Calculations on ordered GaP$_{0.5}$Sb$_{0.5}$ in R3m ((0001)-plane biaxial strain: -0.5%) with SevenNet-0 (machine-learned potential) yield a volume of 24.7 Å³ per atom.